First-principles data

HfWSi (hafnium tungsten silicide) in Pnma, #62, at the r2SCAN equilibrium geometry, lattice constants ordered b < a < c by HSE06 + Boltzmann transport with a constant mean free path (remark: not checked against measurements) → Δρ_⊥/ρ_0 (orbital, averaged over three axes, Bλ = 100 T·nm) 3.3 %, Δρ_⊥/ρ_0 (orbital, averaged over three axes, Bλ = 1000 T·nm) 85 %, orbital Δρ_∥/ρ_0 averaged over three axes at Bℓ = 100 T·nm 1.4 %, orbital Δρ_∥/ρ_0 averaged over three axes at Bℓ = 1000 T·nm 28 %
La2CCl in R-3m, #166, relaxed using the r2SCAN functional by PBEsol + Boltzmann transport with a constant mean free path (remark: the same calculation in r2SCAN missed its lab check; so anisotropic that a polycrystal's value can lie far from the mean) → apparent carrier conc. n_Hall at 295 K (from magnitude of avg. R_H) 1.78 ×10²² cm⁻³, Hall mobility at 295 K normalized to a 1 nm mean free path 1.63 cm²/Vs
monoclinic ZrO2 in P2_1/c, #14, Zr-site La, charge 0, spin 1/2, about C1 symmetry, nucleus: Zr with 7 O at 2.06 to 2.26 Å, 6.83 Å from the atom with the most spin by r²SCAN on HSE06 geometries (remark: a lower, rearranged state exists; the isotropic part lacks core polarization; in a test radical the isotropic part was over 25% off the all-electron value) → ⁹¹Zr anisotropic hyperfine coupling constant b (A∥ = a + 2b) -0.41 MHz
elementary step CHC(O)CHC(C)O* + O* → CC(O)CHC(C)O* + OH* on Mo(111) by harmonic transition-state theory on RPBE//rev-vdW-DF2 → log10 of the forward rate coefficient in s⁻¹ per surface site at 200 °C, for unit coverages of the reactants 2.9, log10 of the forward rate coefficient in s⁻¹ per surface site at 300 °C, for unit coverages of the reactants 4.7, log10 of the forward rate coefficient in s⁻¹ per surface site at 400 °C, for unit coverages of the reactants 6.0, base-10 logarithm of the per-site reverse rate constant in s⁻¹ at 300 °C and unit coverages 10.1
zircon (ZrSiO4), O-site N, charge 0, spin 1/2, about Cs symmetry, nucleus: N with 1 Si at 1.71 Å and 2 Zr at 2.19 to 2.28 Å, part of the defect and with the most spin by r²SCAN on HSE06 geometries (remark: in a test radical the isotropic part was over 25% off the all-electron value) → isotropic hyperfine parameter A_iso of ¹⁴N 46.2 MHz, ¹⁴N anisotropic hyperfine constant b (A∥ = a + 2b) 38.2 MHz
Ge-doped monoclinic Hf0.5Zr0.5O2 (P21/c) with 9.38% of cation sites substituted, fully relaxed, single Zr15Hf14Ge3O64 SQS by r²SCAN+rVV10 → average Born effective charge of Ge 4.34 e, average Born effective charge of Hf 5.15 e, average Born effective charge of Zr 5.25 e, average Born effective charge of O -2.56 e
monoclinic (P21/c) HfO2 with Y on 6.25% of the cation sites and Ta on 6.25% of the cation sites, clamped to the polar phase's (001) plane at -2% biaxial strain, in its own lowest orientation, one quasi-random Hf28Y2Ta2O64 cell by r²SCAN+rVV10 (remark: not checked against measurements) → mean static dielectric constant at fixed strain 17.0, static ε^S_33 in the film frame, long axis along the normal and twofold axis in the plane 14.6, tr(ε_∞)/3 4.64, smallest principal static relative permittivity, strain-clamped 14.2, intermediate principal static dielectric constant at constant strain 18.0, largest principal static relative permittivity ε^S 18.8
oxygen vacancy in amorphous In–Ga–Zn–O (In:Ga:Zn = 4:1:1), site average, E_F at the conduction-band edge, referenced to ½O2 by HISS (remark: a learned potential made the glass; not checked against measurements; some of its traps are shallow in r2SCAN, and may ionise in a larger cell) → formation energy in charge state 0 3.92 eV
the gas-phase dissociation GaH2(NEt2)⁻ → GaH2 + NEt2⁻ by ωB97M-V//ωB97X-D3(BJ) (remark: not checked against measurements; the ion is at best metastable) → ΔE_diss(0 K) 2.64 eV
diamond cubic Si in Fd-3m, Ga on Si's site next to a vacancy of Si, charge 0, spin 1/2, about Cs symmetry, nucleus: Ga with 3 Si at 2.37 to 2.38 Å, part of the defect, 4.06 Å from the atom with the most spin by DD-PBE0 on HSE06 geometries → atomic spin population (Voronoi partitioning) 0.004 electrons
α-AlF3(01-12) (CN = 5 site), reaction AlH* + 2 F* → Al vacancy + AlHF2(g) at a top Al atom (originally bonded to 5 F), surface area of 1.92 nm² per cell by rev-vdW-DF2//r²SCAN+rVV10 (remark: not checked against measurements; a state may be metastable) → etch product desorption energy 4.13 eV
clean (110) surface of tungsten, Mo(CO)6 adsorbed on a full inhibitor layer of 1,3-dimethylimidazol-2-ylidene (bound by IMe → C5H7N2* + ½ H2; 3.4 per nm²), A = 1.48 nm² per cell by rev-vdW-DF2//r²SCAN+rVV10 (remark: not checked against measurements) → adsorption energy for molecular (undissociated) adsorption, negative if favorable -0.45 eV